First-principles data

At the transition-state theory on rev-vdW-DF2//r2SCAN+rVV10 level, HfCl4 adsorbed on a full inhibitor layer of pinacolborane (bound by HBpin → BC6H12O2* + ½ H2; 2.7 per nm²), less one molecule per cell, on pristine W(110) (surface cell area 1.48 nm²) (remark: not checked against measurements; the inhibitors move aside, over an unknown barrier; with estimated vibrations) shows an Arrhenius activation energy of molecular desorption at 250 °C of 2.64 eV, a common logarithm of k_des in s⁻¹ for the molecularly adsorbed species leaving intact at 150 °C of -13.1, a common logarithm of k_des in s⁻¹ for the molecularly adsorbed species leaving intact at 250 °C of -7.1 and a common logarithm of k_des in s⁻¹ for the molecularly adsorbed species leaving intact at 350 °C of -3.0.
At the transition-state theory on optB88-vdW//r2SCAN+rVV10 level, dimethylbis(methylcyclopentadienyl)hafnium adsorbed on pristine Ru(0001) (surface cell area 1.57 nm²) (remark: not checked against measurements; the adsorbed molecule has a nearly broken bond) shows an Arrhenius activation energy of molecular desorption at 250 °C of 2.29 eV, a common logarithm of k_des in s⁻¹ for the molecularly adsorbed species leaving intact at 150 °C of -7.6, a common logarithm of k_des in s⁻¹ for the molecularly adsorbed species leaving intact at 250 °C of -2.3, a common logarithm of k_des in s⁻¹ for the molecularly adsorbed species leaving intact at 350 °C of 1.2 and a common logarithm of k_des in s⁻¹ for the molecularly adsorbed species leaving intact at 450 °C of 3.7.
At the transition-state theory on optB88-vdW//r2SCAN+rVV10 level, bis(tert-butylimido)bis(dimethylamido)molybdenum adsorbed on pristine Co(0001) (surface cell area 1.47 nm²) (remark: not checked against measurements) shows an Arrhenius activation energy of molecular desorption at 250 °C of 2.29 eV, a common logarithm of k_des in s⁻¹ for the molecularly adsorbed species leaving intact at 150 °C of -4.2, a common logarithm of k_des in s⁻¹ for the molecularly adsorbed species leaving intact at 250 °C of 1.1, a common logarithm of k_des in s⁻¹ for the molecularly adsorbed species leaving intact at 350 °C of 4.6 and a common logarithm of k_des in s⁻¹ for the molecularly adsorbed species leaving intact at 450 °C of 7.1.
According to transition-state theory on HSE06-D3(BJ)//r2SCAN+rVV10, Hf(NO3)4 adsorbed on a full inhibitor layer of acetic acid (bound by AcOH + OH* → C2H3O2* + H2O; 6.7 per nm²), less one molecule per cell, on amorphous HfO2 with 6.7 OH per nm² (1.19 nm² cell) (remark: not checked against measurements; one patch of a glass that a learned potential made; with estimated vibrations) has an Arrhenius activation energy of molecular desorption at 250 °C of 1.44 eV, a common logarithm of k_des in s⁻¹ for the molecularly adsorbed species leaving intact at 150 °C of 3.5, a common logarithm of k_des in s⁻¹ for the molecularly adsorbed species leaving intact at 250 °C of 6.8 and a common logarithm of k_des in s⁻¹ for the molecularly adsorbed species leaving intact at 350 °C of 9.0.
At the transition-state theory on r2SCAN+rVV10 level, tris(acetylacetonato)rhodium adsorbed on pristine Cu(111) (surface cell area 1.48 nm²) (remark: a lower, reacted state exists) shows an Arrhenius activation energy of molecular desorption at 250 °C of 0.91 eV, a log₁₀ of the Arrhenius prefactor for desorption of the intact molecule, in s⁻¹, at 250 °C of 19.3, a common logarithm of k_des in s⁻¹ for the molecularly adsorbed species leaving intact at 150 °C of 8.5, a common logarithm of k_des in s⁻¹ for the molecularly adsorbed species leaving intact at 250 °C of 10.5, a common logarithm of k_des in s⁻¹ for the molecularly adsorbed species leaving intact at 350 °C of 11.9 and a common logarithm of k_des in s⁻¹ for the molecularly adsorbed species leaving intact at 450 °C of 12.9.
According to transition-state theory on optB88-vdW//r2SCAN+rVV10, H2 adsorbed on TiN(111), with a full layer of O in the places of the next N, and H on one O in three, carrying the product of O-H* + Ru(EtCp)2 → O-Ru(EtCp)* + EtCpH (surface cell area 0.93 nm²) (remark: not checked against measurements; the precursor's own reaction is doubtful; the reference surface relaxed to a lower form) has an Arrhenius activation energy of molecular desorption at 250 °C of 0.05 eV, a common logarithm of k_des in s⁻¹ for the molecularly adsorbed species leaving intact at 150 °C of 12.0, a common logarithm of k_des in s⁻¹ for the molecularly adsorbed species leaving intact at 250 °C of 12.2, a common logarithm of k_des in s⁻¹ for the molecularly adsorbed species leaving intact at 350 °C of 12.2 and a common logarithm of k_des in s⁻¹ for the molecularly adsorbed species leaving intact at 450 °C of 12.2.
At the transition-state theory on rev-vdW-DF2//r2SCAN+rVV10 level, methoxo(methyl)bis(methylcyclopentadienyl)hafnium adsorbed on α-cristobalite SiO2(101) with 4.9 NH2 per nm² (1.63 nm² cell) (remark: not checked against measurements; the slab has a lower form; the surface is metastable, as it has a lower form) shows an Arrhenius activation energy of molecular desorption at 250 °C of 0.70 eV, a common logarithm of k_des in s⁻¹ for the molecularly adsorbed species leaving intact at 150 °C of 10.2, a common logarithm of k_des in s⁻¹ for the molecularly adsorbed species leaving intact at 250 °C of 11.8 and a common logarithm of k_des in s⁻¹ for the molecularly adsorbed species leaving intact at 350 °C of 12.9.
According to transition-state theory on rev-vdW-DF2//r2SCAN+rVV10, bis(cyclopentadienyl)ruthenium adsorbed on disordered RuO2 on Ru(0001) with an OH density of 3.8 nm⁻² (ruthenium native-oxide model) (surface cell area 1.57 nm²) (remark: not checked against measurements; its electronic state is in doubt; one patch of a glass that a learned potential made) has an Arrhenius activation energy of molecular desorption at 250 °C of 0.78 eV, a common logarithm of k_des in s⁻¹ for the molecularly adsorbed species leaving intact at 150 °C of 7.3, a common logarithm of k_des in s⁻¹ for the molecularly adsorbed species leaving intact at 250 °C of 9.2, a common logarithm of k_des in s⁻¹ for the molecularly adsorbed species leaving intact at 350 °C of 10.3 and a common logarithm of k_des in s⁻¹ for the molecularly adsorbed species leaving intact at 450 °C of 11.2.
According to transition-state theory on optB88-vdW//r2SCAN+rVV10, MoCl5 adsorbed on a full inhibitor layer of (dimethylamino)trimethylsilane (bound by SiMe3(NMe2) → SiC5H14N* + ½ H2; 0.9 per nm²) on NiSi(010) without adsorbates, in the Pnma convention that takes b as the shortest axis (surface cell area 1.13 nm²) (remark: not checked against measurements; the slab has a lower form; with estimated vibrations) has an Arrhenius activation energy of molecular desorption at 400 °C of 3.35 eV, a common logarithm of k_des in s⁻¹ for the molecularly adsorbed species leaving intact at 250 °C of -14.7, a common logarithm of k_des in s⁻¹ for the molecularly adsorbed species leaving intact at 400 °C of -7.5 and a common logarithm of k_des in s⁻¹ for the molecularly adsorbed species leaving intact at 550 °C of -3.0.
At the transition-state theory on r2SCAN+rVV10 level, (cyclopentadienyl)trimethoxohafnium adsorbed on clean c-TaN(100), distorted (surface cell area 1.54 nm²) (remark: not checked against measurements; a structure isn't fully relaxed; the ideal slab's distortion is peculiar to this cell) shows an Arrhenius activation energy of molecular desorption at 250 °C of 4.47 eV, a log₁₀ of the Arrhenius prefactor for desorption of the intact molecule, in s⁻¹, at 250 °C of 23.6, a common logarithm of k_des in s⁻¹ for the molecularly adsorbed species leaving intact at 150 °C of -29.7, a common logarithm of k_des in s⁻¹ for the molecularly adsorbed species leaving intact at 250 °C of -19.5, a common logarithm of k_des in s⁻¹ for the molecularly adsorbed species leaving intact at 350 °C of -12.6 and a common logarithm of k_des in s⁻¹ for the molecularly adsorbed species leaving intact at 450 °C of -7.6.
According to transition-state theory on optB88-vdW//r2SCAN+rVV10, H2 adsorbed on a full inhibitor layer of 2,2,6,6-tetramethyl-3,5-heptanedione (enol) (bound by Hthd → C11H19O2* + ½ H2; 1.3 per nm²) on pristine Mo(110) (surface cell area 1.54 nm²) (remark: r2SCAN+rVV10 missed its lab check on layers' densities and losses; a bond of the adsorbed molecule is much longer than in the gas) has an Arrhenius activation energy of molecular desorption at 250 °C of 0.27 eV, a common logarithm of k_des in s⁻¹ for the molecularly adsorbed species leaving intact at 150 °C of 11.3, a common logarithm of k_des in s⁻¹ for the molecularly adsorbed species leaving intact at 250 °C of 11.9, a common logarithm of k_des in s⁻¹ for the molecularly adsorbed species leaving intact at 350 °C of 12.3 and a common logarithm of k_des in s⁻¹ for the molecularly adsorbed species leaving intact at 450 °C of 12.6.